| crystal | space group | case | method | distance from Fe to Ga (the 4th to 6th nearest Ga) [Å] | stretching force constant between Fe and Ga (the 4th to 6th nearest Ga) [eV/Å²] |
|---|---|---|---|---|---|
| wurtzite GaN | P63mc | interstitial Fe, charge +1, 3 unpaired electrons | HSE06 | 2.52 | 4.0 |